Calculated properties

According to HISS, a regular Si-Si bond with added 2 F near the interface of SiO2 on Si(001) (0.2 Å into the amorphous SiO2 from interface 2) (remark: one site in one model; shallow levels aren't counted) has a charge state stable for all Fermi levels in the Si band gap of 0.00 e.